First-principles data

Within mBEEF, RhP [Cmcm] is found to have a density of states within about 0.2 eV of the Fermi level of 0.532 states/eV per atom and a mean Fermi velocity of 3.926 10⁵ m/s. BaIrNiAg [R3m] was studied in r2SCAN, where its resistivity times mean free path, ρλ (in the basal plane) equals 21.11 10⁻¹⁶ Ω m² and its resistivity times mean free path, ρλ (along c) equals 80.86 10⁻¹⁶ Ω m². Cu₂ZnCl₄ [P-42m] was studied in PET-OMat-S+D3(BJ) (machine-learned potential), where its bulk modulus equals 32 GPa. V7Pt [I4/mmm] was studied in MS1, where its energy of formation equals -0.3 eV per atom. TaNbW2C2 [P3m1] was studied in MACE-MPA-0 (machine-learned potential), where its volume equals 13 Å³ per atom. Within vdW-DF3-opt2, TiIrRhPt [Pmmm] (+3% uniaxial strain along [100]) is found to have a volume of 15 Å³ per atom. AgZn₂ [P-3m1] (on the lattice of PtZn2) was studied in LDA, where its theoretical band gap equals 0.0 eV. Within MN15, Ba₂LaNbO₆ [R-3] is found to have a theoretical band gap of 6.4 eV.